{"compound": "CaNiSi", "space_group": "P213", "method": "r2SCAN meta-GGA", "states at the Fermi level per eV per atom of its element (Ca 3d)": 0.15, "states at the Fermi level per eV per atom of its element (Ni 3d)": 0.15, "states at the Fermi level per eV per atom of its element (Si 3p)": 0.23}
{"compound": "triclinic C14H11Br2N3O2", "space_group": "P-1, #2", "method": "HSE06 hybrid DFT", "computed least direct gap [eV]": 3.53, "computed band gap with spin-orbit coupling [eV]": 3.52}
{"compound": "rhombohedral Mg2TaWO6", "space_group": "R3, #146", "method": "r2SCAN+U", "elastic constant (C11) [GPa]": 305, "elastic constant (C12) [GPa]": 136, "elastic constant (C13) [GPa]": 132, "elastic constant (C33) [GPa]": 267, "elastic constant (C44) [GPa]": 107, "elastic constant (C14) [GPa]": -11.9}
{"compound": "tetragonal ordered Ta1.5Nb0.5Se", "space_group": "P4mm, #99", "method": "r2SCAN+rVV10", "plasma frequency [eV]": 2.81, "rms Fermi velocity [×10⁵ m/s]": 3.08, "resistivity times mean free path [×10⁻¹⁶ Ω m²]": 21.6, "lowest plasma frequency [eV]": 2.10, "highest plasma frequency [eV]": 3.11, "resistivity times mean free path along best axis [×10⁻¹⁶ Ω m²]": 18.1}
{"compound": "monoclinic Gd2Si4CN6", "space_group": "P21/c, #14", "method": "r2SCAN meta-GGA", "hole mass (along a) [m_e]": 1.8, "hole mass (along b) [m_e]": 2.1, "hole mass (normal to the ab plane) [m_e]": 20}
{"compound": "tetragonal Ti2WRu", "space_group": "P4/mmm, #123", "method": "r2SCAN meta-GGA", "mean Bader charge (Ti) [e]": 1.29, "mean Bader charge (W) [e]": -1.14, "mean Bader charge (Ru) [e]": -1.44}
{"compound": "tetragonal La4Si2O7S3", "space_group": "I41/amd, #141", "method": "r2SCAN meta-GGA", "formation energy [eV/atom]": -3.2}
{"compound": "tetragonal Ni5AlTe2", "space_group": "I4/mmm, #139", "method": "r2SCAN+rVV10", "mean Bader basin volume (Ni) [Å³]": 12.8, "mean Bader basin volume (Al) [Å³]": 5.0, "mean Bader basin volume (Te) [Å³]": 29.8}